Within r²SCAN, a N3≡Ga• dangling bond near the SiO2/Al0.25Ga0.75N polar-face interfaces (0.6 Å into the Al0.25Ga0.75N from interface 1, the metal face, (0001), of Al0.25Ga0.75N against SiO2, total charge 0, reaction: among the atoms of Ga-H + H′2, a step that breaks Ga-H and H-H and forms Ga-O and H-H) (remark: one path at one site in one model; a more direct path may be much lower; the H2 is bound to the site; the products have a lower arrangement; not checked against measurements) is found to have a reverse barrier of 0.07 eV.